DFT results

When adsorbed Si2H6 + adsorbed Br → adsorbed SiH3SiH2 + adsorbed HBr on Si-terminated Mo3Si(110) is calculated with r2SCAN+rVV10//rev-vdW-DF2 (remark: not checked against measurements; an adsorbate has partly split), the reaction energy with each species adsorbed separately is 0.55 eV.
We ran rev-vdW-DF2 on the conversion of IrCl(CO)3* + Al* to Ir(CO)3* + AlCl* over IrAl(110) with a mixed Al–Ir termination (remark: this method puts whole depositions too far uphill) and found that its reaction energy with each species adsorbed separately is -1.62 eV.
When the reaction cyclo[C(CH2CH3)CH2CH2CH2CH2]* → cyclo[C(CH2CH3)CH2CH2CH2CH]* + H* on Ru/Si-terminated CsCl-type RuSi(110) is calculated with r2SCAN+rVV10//rev-vdW-DF2 (remark: not checked against measurements), the reaction energy with each species adsorbed separately is -0.12 eV.
We ran r2SCAN+rVV10//rev-vdW-DF2 on the decomposition of adsorbed C6H6 to an adsorbed CCHCHCHCHCH ring and an adsorbed hydrogen atom on Ru(10-11) (remark: not checked against measurements) and found that its reaction energy with each species adsorbed separately is -0.11 eV.
We ran r2SCAN+rVV10 on the reaction Mo(CO)6 → Mo(CO)5* + CO* at a full inhibitor layer of butanethiol (bound by BuSH → C4H9S* + ½ H2; 5.9 per nm²) on bare Mo(110) surface (1.54 nm² cell) (remark: not checked against measurements; other bonds change too; the inhibitors move aside, over an unknown barrier) and found that its ΔEr for forming the adsorbed products from the non-interacting reactants is -1.01 eV.
We ran r2SCAN+rVV10//rev-vdW-DF2 on the reaction SiH4* + Cl* → SiH3* + HCl* on Si-terminated C54-TiSi2(111) precovered with 7.3 Cl per nm² (1.36 nm² cell) (remark: not checked against measurements; the surface itself rearranges; the layer rearranges into a lower form than its reference; an adsorbed state may be short-lived; the layer has a lower arrangement that the search missed; may include a further rebuilding of the surface) and found that its reaction energy with each species adsorbed separately is 0.55 eV.
When *Ir(CH2CHCH2)2 + *O → *Ir(CH2CHCH2)(CH2CCH2) + *OH on Ir(111) is calculated with r2SCAN+rVV10//rev-vdW-DF2 (remark: this method puts whole depositions too far uphill), the reaction energy with each species adsorbed separately is -0.06 eV.
We ran HSE06-D3(BJ)//r2SCAN+rVV10 with a ωB97M-V cluster correction on the reaction SiHCl(g) → SiHCl* (addition to dangling bonds; the Si atom bridges the two sites) at the two atoms of the upper terrace's last dimer (bare Si and bare Si) on 2×1-reconstructed Si(001) with rebonded SB steps, otherwise H-terminated (4.73 nm² cell) (remark: not checked against measurements) and found that its energy of the product relative to the separated reactants is -3.07 eV.
We ran rev-vdW-DF2 on the reaction SiH3I* → SiH2I* + H* on Co/Si-terminated CoSi(100) (remark: not checked against measurements) and found that its reaction energy with each species adsorbed separately is -0.26 eV.
We ran r2SCAN+rVV10//rev-vdW-DF2 on the elementary step SiClOCH(CH2N(CH3)2)(CH3)* → dmap* + SiCl* on NiSi(111) with Ni/Si termination (dmap: 1-dimethylamino-2-propoxide) (remark: not checked against measurements) and found that its reaction energy with each species adsorbed separately is -0.65 eV.
When the splitting of adsorbed SiBr2Cl into adsorbed SiBr2 and one chlorine adatom on the silicon-terminated (210) face of TiSi (axis lengths b < c < a) is calculated with r2SCAN+rVV10//rev-vdW-DF2 (remark: not checked against measurements), the reaction energy with each species adsorbed separately is -0.09 eV.
When the reaction pyrrole → C4H4N* + H* (by C-H scission) on bare Cu(111) surface (0.88 nm² cell) is calculated with optB88-vdW//r2SCAN+rVV10 (remark: not checked against measurements), the reaction energy to the adsorbed products relative to the separated reactants (annealed surface) is 0.00 eV.
We ran optB88-vdW//rev-vdW-DF2 on *H2O + *I → *HI + *OH on Rh(111) (remark: not checked against measurements) and found that its reaction energy with each species adsorbed separately is 1.94 eV.
When the reaction AlClI* → AlCl* + I* on Al/Co-terminated CoAl(110) is calculated with rev-vdW-DF2 (remark: this method puts whole depositions too far uphill; a bond is so stretched that an adsorbate may be little more than its pieces), the reaction energy with each species adsorbed separately is -0.16 eV.
We ran r2SCAN+rVV10//rev-vdW-DF2 on AlH2Cl* → AlH2* + Cl* on the Al-terminated θ-CuAl2(001) surface (remark: this method puts whole depositions too far uphill) and found that its reaction energy with each species adsorbed separately is 0.18 eV.
When SiHCl2(ads) → SiHCl(ads) + Cl(ads) on Si-terminated tetragonal WSi2(112) is calculated with rev-vdW-DF2 (remark: not checked against measurements), the reaction energy with each species adsorbed separately is -0.43 eV.
We ran optB88-vdW//rev-vdW-DF2 on the elementary step SiFI* + * → SiI* + F* on TaSi2(10-12) with Si termination (remark: not checked against measurements) and found that its reaction energy with each species adsorbed separately is -0.35 eV.
When SiF2CH3(a) → CH3(a) + SiF2(a) at the Si-terminated NiSi2(111) surface is calculated with r2SCAN+rVV10//rev-vdW-DF2 (remark: not checked against measurements), the reaction energy with each species adsorbed separately is 0.26 eV.
We ran r2SCAN+rVV10 on the reaction [C5H7O2]* + Hf(NEtMe)4 → NEtMe* + [C5H7O2]Hf(NEtMe)3* (Hf(NEtMe)4 = tetrakis(ethylmethylamido)hafnium) at a full inhibitor layer of acetylacetone (enol) (bound by Hacac + OH* → C5H7O2* + H2O; 3.3 per nm²) on a-HfO2 with an OH site density of 6.7 sites/nm² (1.19 nm² cell) (remark: not checked against measurements; a product has no bond to the surface, and might desorb; one patch of a glass that a learned potential made) and found that its ΔEr for forming the adsorbed products from the non-interacting reactants is -0.54 eV.
We ran rev-vdW-DF2 on the decomposition of surface-bound CCHCHC to surface-bound CCHCC and hydrogen adatom on Co(0001) (remark: not checked against measurements) and found that its reaction energy with each species adsorbed separately is 0.38 eV.
We ran RPBE//rev-vdW-DF2 on the decomposition of surface-bound BH2F to surface-bound BHF and hydrogen adatom on W(110) (remark: not checked against measurements) and found that its reaction energy with each species adsorbed separately is -0.43 eV.
When the elementary step Al(CH3CH(CH2)CH3)F* → CH3CH(CH2)CH3* + AlF* over NiAl(110) (Al/Ni-terminated) is calculated with RPBE//rev-vdW-DF2 (remark: this method puts whole depositions too far uphill), the reaction energy with each species adsorbed separately is 0.86 eV.
We ran optB88-vdW//r2SCAN+rVV10 on the reaction HfCpCl3 → HfCl3* + C5H5* (HfCpCl3 = trichloro(cyclopentadienyl)hafnium) on bare Pt(111) surface (1.07 nm² cell) (remark: not checked against measurements; its electronic state is in doubt) and found that its ΔEr for forming the adsorbed products from the non-interacting reactants is -2.91 eV.
When the reaction Al(CH3)3(g) + NH2* → NH(Al(CH3)2)* + CH4(g) (exchange with a surface group; the two bonds swap partners) at a surface In atom on otherwise H-terminated InN(0001) (H on three top atoms in four, a neighbouring In bears H, 1.30 nm² cell) is calculated with HSE06-D3(BJ)//r2SCAN+rVV10 (remark: not checked against measurements; other bonds change too; the surface rearranged as it relaxed), the energy of the separated products relative to the separated reactants is -1.38 eV, the reaction energy ΔE, separated reactants → adsorbed products (before desorption) is -1.51 eV and the desorption energy of the gas-phase product is 0.13 eV.
We ran optB88-vdW//rev-vdW-DF2 on dissociation of adsorbed SiH2F2 into adsorbed SiHF2 and an adsorbed H atom on Si-terminated IrSi(011) (axes b < a < c) (remark: not checked against measurements) and found that its reaction energy with each species adsorbed separately is -1.35 eV.
We ran rev-vdW-DF2//r2SCAN+rVV10 on the reaction BH3(g) → BH2* + H* (dissociative adsorption; BH2 goes to the Sn atom and H to the Ge atom) at the two atoms of one dimer (bare Ge and bare Sn) on clean Ge(001)-(2×1) (2.56 nm² cell) (remark: not checked against measurements) and found that its energy of the product relative to the separated reactants is -0.93 eV.
When C2H5(ads) → CH3(ads) + CH2(ads) on mixed-terminated (Si/Ti) Ti5Si3(0001) is calculated with r2SCAN+rVV10//rev-vdW-DF2 (remark: not checked against measurements; run without spin, with rev-vdW-DF2's change with spin added; the program warned about an electronic state), the reaction energy with each species adsorbed separately is -0.64 eV.
When the reaction Si-O + NH3 → Si-NH2 + H-O of one molecule with one Si-O bond in SiO2 (amorphous, ordinary density, from bond switching) (at one 1.64 Å bond picked for a low product, with the attacked Si bonded to 4 O, and the leaving O to 2 Si at an angle of 143° to the bond) is calculated with r2SCAN+rVV10 (remark: this method missed its lab check on reaction energies; the glass is a bond-switching model), the E(product) − E(empty glass) − E(free molecule) is -0.44 eV.
We ran RPBE//rev-vdW-DF2 on the elementary step AlH3Br* + * → AlH2Br* + H* on Al3Ta(110) with Al termination (remark: this method puts whole depositions too far uphill) and found that its reaction energy with each species adsorbed separately is 0.05 eV.
We ran r2SCAN on r2SCAN+rVV10 geometries on the reaction Si-O + HCl → Si-Cl + H-O of one molecule with one Si-O bond in amorphous organosilicate dielectric (SiCOH) averaging 0.33 methyl groups per silicon atom (simulated as Si30C10O55H30) (lowest found in a search over such bonds) (remark: the same calculation in r2SCAN+rVV10 missed its lab check on reaction energies; the glass is a bond-switching model) and found that its E(product) − E(empty glass) − E(free molecule) is -0.22 eV.
When cyclo[CH(SiCl)CHCHCHCH]* + * → cyclo[CH(Si)CHCHCHCH]* + Cl* on CoSi2(110) (Co/Si-terminated) is calculated with rev-vdW-DF2 (remark: not checked against measurements), the reaction energy with each species adsorbed separately is 0.17 eV.
We ran r2SCAN+rVV10//rev-vdW-DF2 on HfNCl* → HfN* + Cl* on the Hf/N-terminated HfN(100) surface (remark: this method puts whole depositions too far uphill; the program warned about an electronic state) and found that its reaction energy with each species adsorbed separately is 0.43 eV.